Computed values

Formula; System; Theory; Remark; Result
a-WO3 with 4.1 OH/nm² (W native oxide model); reaction OH* + BuSH → SBu* + H2O (BuSH = butanethiol), supercell area 1.46 nm², p_gas = 10 Pa; transition-state theory on optB88-vdW//r2SCAN+rVV10; "r2SCAN+rVV10 missed its lab check on sticking probabilities; an upper limit; from a constrained structure, not a true saddle; one patch of a glass that a learned potential made; with estimated vibrations"; "Arrhenius activation energy of the reaction from the adsorbed state (250 °C) 1.39 eV; log10 of the rate constant of the reaction from the adsorbed state in s⁻¹ (250 °C) -0.5; log10 of the reaction probability per collision (250 °C) -9.0"
nitrided SiO2 layer on (001)-oriented Si; "regular Si-Si bond with added F (charge +1; 1.2 Å into the Si from the interface; nearest its centre are F at 0.3 Å, Si at 1.8 Å and Si at 2.0 Å) in a stack"; PBEsol on HSE06 geometries; "atoms' shifts narrowly missed their lab check; one small model of the interface"; "initial-state Si 2p binding-energy shift caused by the defect (one atom 1.8 Å from the defect's centre) 1.05 eV; initial-state Si 2p binding-energy shift caused by the defect (one atom 2.0 Å from the defect's centre) 1.08 eV; initial-state N 1s binding-energy shift caused by the defect (one atom 2.6 Å from the defect's centre) 0.48 eV; initial-state O 1s binding-energy shift caused by the defect (one atom 2.9 Å from the defect's centre, the lower in value of 2 sorts there) 0.45 eV; initial-state O 1s binding-energy shift caused by the defect (one atom 2.9 Å from the defect's centre, the higher in value of 2 sorts there) 0.57 eV; initial-state Si 2p binding-energy shift caused by the defect (mean over 2 atoms 3.0 Å from the defect's centre) 0.44 eV"
reaction CH2NH2* → CHNH2* + H* on Si-terminated ZrSi2(021) (axes c < a < b); -; harmonic transition-state theory on RPBE//rev-vdW-DF2; -; "log10 of the forward rate constant in s⁻¹ (200 °C) -0.3; log10 of the forward rate constant in s⁻¹ (300 °C) 2.0; log10 of the forward rate constant in s⁻¹ (400 °C) 3.6; log10 of the backward rate constant in s⁻¹ (300 °C, per site at unit coverages) 4.2"
gas-phase DEA channel Ta(OH)4 + e⁻ → Ta(OH)3 + OH⁻; -; B2GP-PLYP-D3(BJ)//ωB97X-D3(BJ); not checked against measurements; thermochemical threshold energy at 0 K 2.67 eV
the reaction Ir(CH2CHCH2)(CO)3* + H* → Ir(CO)3* + CH3CHCH2* on Ir(211); -; rev-vdW-DF2; "this method missed its lab check; a lower minimum lies just before the saddle; only an estimate, as no saddle converged"; activation barrier from the separately adsorbed reactants 0.58 eV
CNH2 on the Ni/Si-terminated (111) surface of NiSi; -; rev-vdW-DF2; -; "shortest bond from adsorbate C to surface Si 1.86 Å; shortest bond from adsorbate C to surface Ni 2.09 Å; shortest bond from adsorbate N to surface Si 1.98 Å; C-N bond length within the adsorbate 1.50 Å; longest N-H bond length within the adsorbate 1.04 Å"
Si(100)-(2×1), with one H on each dimer atom, then modified (H replaced by Cl: 5.1 per nm²); recoil ejection of SiCl from the surface, kick along the outward normal to the group SiCl as a whole, which has 3 Si-Si bonds to the surface and whose Si lies 1.93 Å below the highest atom, 1.18 nm² cell at 0 K, one trajectory after a recoil of 9.554 eV; r2SCAN molecular dynamics; -; "kinetic energy of the SiCl along the normal (at 121.74 fs) 0.69 eV; kinetic energy of the SiCl along the normal (at 161.34 fs) 0.45 eV"
hydroxylated α-Al2O3(0001) slab carrying 15.3 bridging OH groups per square nanometer of surface; adsorbed product of the step O-H* + ZrCp(NMe2)3 → O-Zr(C5H5)(NMe2)2* + HNMe2, θ = 0.73 nm⁻²; r2SCAN on r2SCAN+rVV10 geometries; the product may have lower forms; shift of the vacuum level by the adsorbate (relative to the adsorbate-free surface) 0.62 eV
free pair of neutral barium and tantalum atoms; spin treatment: unrestricted, state: lowest found; scalar-relativistic r2SCAN; -; "expectation value of S² (1.5 Å apart) 3.76; expectation value of S² (1.6 Å apart) 3.77; expectation value of S² (1.8 Å apart) 3.78; expectation value of S² (2 Å apart) 8.79; expectation value of S² (2.2 Å apart) 8.81; expectation value of S² (2.4 Å apart) 8.82"
Pca21-phase ZrO2 in which Ce fills adjacent cation planes normal to b in turn, on 12.5% of the cation sites; 0 GPa, relaxed Zr28Ce4O64 supercell, single domain, 1-axis on the long axis, 3-axis on the polarization vector as defined from cubic fluorite; DFT (r2SCAN); not checked against measurements; "piezoelectric constant e33 -1.70 C/m²; piezoelectric constant e31 -1.73 C/m²; piezoelectric constant e32 -1.71 C/m²; piezoelectric constant e15 -0.23 C/m²; piezoelectric constant e24 0.74 C/m²"
complexation reaction [SiO2(OH)2]²⁻ + C3H4O4 = [Si(C3H2O4)(OH)4]²⁻ in water; ligand, in any protonation state: malonate; PBE0-D3(BJ)/SMD//B3LYP-D4 with no outer waters; not checked against measurements, and ωB97M-V/SMD's mean absolute error on binding constants is 8.1 log units; log10 of the equilibrium constant at 25 °C 21.1
amorphous SiO2 surface with an OH density of 4.1 nm⁻²; reaction O-H* + SiMe2(nOct)(NMe2) → O-SiMe2(nOct)* + HNMe2 (SiMe2(nOct)(NMe2) = (dimethylamino)dimethyl(octyl)silane), supercell area 2.90 nm², p_gas = 10 Pa; transition-state theory on optB88-vdW//r2SCAN+rVV10; "r2SCAN+rVV10 missed its lab check on sticking probabilities; a lower path may exist; no saddle was found; one patch of a glass that a learned potential made; the slab has a lower form"; log10 of the reaction probability per collision (250 °C) -0.2